Calculated properties

- otherwise clean Si(001)-(2×1) surface, band of the symmetric Si-H stretch of SiH2 bonded to two Si (one mode per cell) at the reacting site before the step SiH2* → Si* + H2(g) (bridging the two atoms of one dimer (Si and Si)), slab model with a cell area of 2.4 nm²: PBEsol (remark: not checked against measurements; rough, from few k-points) in-plane infrared intensity I$_{x}$ + I$_{y}$ per cell 0.1 km/mol